crystal	system	theory	remark	maximum deposition temperature within the ALD window, scanned from 50 to 400 °C [°C]
CpPtMe3/H2 thermal ALD of Pt on Pt(111)	doses: 10 Pa for 2 s then 100 Pa for 10 s, with 5 s purges	a mean-field microkinetic model on rev-vdW-DF2 (worse than guessing on published processes)	this model missed its lab check; the precursor already loosens a ligand as it lands; the model has no sink for the precursor's carbon, so any that stays limits growth; no sign that the precursor is stable; the precursor may go on decomposing, so the real window may end far lower; the film may be impure; the window has gaps	400